Simulation summary

Task: estimate the DFT (r2SCAN) result for the CaPdIn₂(001) surface (#63) (3.9 Å thick).
Answer: work function 3.7 eV

Q: What does vdW-DF-cx give for the (0001) surface of Pt2AuAg3 (P-3m1) (21.2 Å film) (remark: doubtful)?
A: The density of states within about 0.2 eV of the Fermi level is 0.341 states/eV per atom.

Task: estimate the DFT (PBEsol) result for the neutral point defect v_{Ca} in Sr₃CaZn₂ (#123) (24-atom supercell, elemental reference states).
Answer: formation energy 1.0 eV

Task: estimate the DFT (LDA) result for the In₄AlPAs₄(100) surface (#119) (4.2 Å thick) (remark: doubtful: it includes the strain energy of another functional's geometry).
Answer: surface energy 0.6 J/m²

Task: estimate the DFT (r2SCAN) result for the point defect P_{O} (next to 2 Ge and 1 Si) in GeSiO₄ (#65) (substitution level 1/32).
Answer: substitution energy 9.0 eV

Q: What does BEEF-vdW give for La₃PAs₂ (#71)?
A: The density of states within about 0.2 eV of the Fermi level is 0.059 states/eV per atom.

Q: What does r²SCAN+SOC give for a neutral Ag-on-In antisite (10-fold site) in SrAg4In8 (C2/m) (26-atom cell, from the pure elements) (remark: doubtful: it includes the strain energy of another functional's geometry)?
A: The formation energy is -0.3 eV.

Q: What does DFT (LDA) give for Sn₃SiGe₄C₈ (#42)?
A: The hole mass (harmonic mean over directions) is 0.370 m_e.

Q: What does SCAN+rVV10 give for the point defect Hf_{Zr} in Zr₂IrNi₃Si₄ (#115) (substitution level 1/8) (remark: doubtful: it includes the strain energy of another functional's geometry)?
A: The substitution energy is 0.5 eV.

Q: What does mBEEF give for the neutral point defect v_{Pd} (next to 2 Au, 8 Pd and 2 Pt) in PtPd₆Au (#123) (supercell size: 32 atoms)?
A: The density of states within about 0.4 eV of the Fermi level is 1.448 states/eV per atom.

Task: estimate the r²SCAN+SOC result for Bi substituting for Te (site 2 of 4) in BaCu6SeTe6 (P2) (1 in 12) (remark: doubtful: it includes the strain energy of another functional's geometry).
Answer: substitution energy 1.0 eV

Q: What does r²SCAN+SOC give for Sc substituting for Zr (15-fold site) in Zr3AlN (Cmcm) (1 in 18)?
A: The density of states within about 0.4 eV of the Fermi level is 0.563 states/eV per atom.

Q: What does BEEF-vdW give for the TiTa₆Nb₂(0001) surface (#164) (17.0 Å thick)?
A: The density of states within about 0.2 eV of the Fermi level is 1.575 states/eV per atom.

Q: What does r²SCAN+D3(BJ)-ATM give for the neutral point defect Hᵢ in Fr₂LuAgBr₆ (#225) (supercell size: 30 atoms)?
A: The net spin moment of the cell is 1 μB and the largest spin moment on one atom is 0.801 μB.

Q: What does optB88-vdW give for the point defect Sb_{Mn} in cesium tetrachloromanganate(II) (#12) (substitution level 1/4)?
A: The net spin moment of the cell is 4 μB and the largest spin moment on one atom is 4.500 μB.

Task: estimate the r²SCAN+D3(BJ) result for As₉Se₂S₄ (#2) (remark: doubtful: the cells may differ in a second way, such as a distortion that only some of them made, so their differences needn't come from the stated change).
Answer: volume 21 Å³ per atom

Task: estimate the DFT (LDA) result for a two-dimensional crystal of CrClBr₂ (#12) (thickness of 2 layers).
Answer: net magnetic moment 0.8 μB per atom

Q: What does r²SCAN+rVV10 give for Co substituting for Ta in Ta2VO6 (P42/mnm) (1 in 8) (remark: not the ground state)?
A: The substitution energy is 3.7 eV.

Task: estimate the MACE-MPA-0 (machine-learned potential) result for PtNiCu₆ (#12).
Answer: formation energy -0.1 eV per atom

Q: What does DFT (r2SCAN) give for NbVMo₂F₁₂ (#139) (remark: not the ground state; doubtful: two programs disagree under PBEsol)?
A: The density is 3.476 g/cm³, the mean distance to the nearest neighbour is 2.014 Å and the mean distance from V to its 6 nearest neighbours is 2.053 Å.

Task: estimate the SCAN result for the GaAl₂N₃(101̄0) surface (#157) (14.1 Å thick).
Answer: electron affinity 3.0 eV

Q: What does DFT (r2SCAN) give for a neutral Sb-on-Ir antisite (next to 6 La and 3 Sb) in LaIrSb (P31m) (27-atom cell, from the pure elements)?
A: The formation energy is 1.2 eV.

Q: What does DFT (r2SCAN) give for the neutral point defect v_{Si} (site 13 of 14) in SnGeSi₁₄ (#8) (48-atom supercell, elemental reference states) (remark: doubtful)?
A: The formation energy is 3.6 eV.

Q: What does DFT (PBEsol) give for the (010) surface of TiSn2 (Fddd) (9.7 Å film)?
A: The work function is 4.0 eV.

Task: estimate the DFT (r2SCAN) result for the point defect Mo_{Cr} (site 1 of 2) in silver dichromate (#2) (substitution level 1/8) (remark: doubtful: the cells may differ in a second way, such as a distortion that only some of them made, so their differences needn't come from the stated change).
Answer: change in volume per atom 9.529 %

Task: estimate the DFT (r2SCAN) result for Mg₂HgZnS₄ (#160).
Answer: formation energy -1.1 eV per atom

Task: estimate the DFT (r2SCAN) result for MnPd₆Ni (#123).
Answer: lattice constant a 3.863 Å

Q: What does DFT (LDA) give for a sheet of VTeSe4 (C2/m) (1 layer)?
A: The net magnetic moment is 0.2 μB per atom.

Q: What does DFT (PBEsol) give for ScTiCo₂ (#225)?
A: The elastic constant C12 is 99.26 GPa, the elastic constant C44 is 57.05 GPa, the largest spin moment on one atom is 0.628 μB, the Poisson's ratio (Hill average) is 0.313, the longitudinal speed of sound in a polycrystal is 6.018 km/s and the transverse speed of sound in a polycrystal is 3.137 km/s.

Task: estimate the DFT (r2SCAN) result for the neutral point defect Ti_{Sn} in ScTiSnN (#186) (supercell size: 32 atoms).
Answer: density of states within about 0.4 eV of the Fermi level 0.535 states/eV per atom

Q: What does hybrid DFT (HSE06) give for the point defect Hf_{Mg} in bridgmanite (magnesium metasilicate) (substitution level 1/8) (remark: doubtful: the moment doesn't fit the electron count, so bands are partly filled on this k-mesh)?
A: The theoretical widest gap near the Fermi level is 6.179 eV, the theoretical gap between filled and empty levels is 0.000 eV, the net spin moment of the cell is 1.25 μB and the largest spin moment on one atom is 0.731 μB.
Experiment gives undoped MgSiO3 (enstatite, Pbca) a band gap of 8.8 eV (300 K, normal-incidence specular reflectance).

Q: What does MS1 give for VPt7 (I4/mmm)?
A: The density of states within about 0.2 eV of the Fermi level is 1.097 states/eV per atom, the spin polarisation near the Fermi level is 19.43 % and the largest spin moment on one atom is 1.390 μB.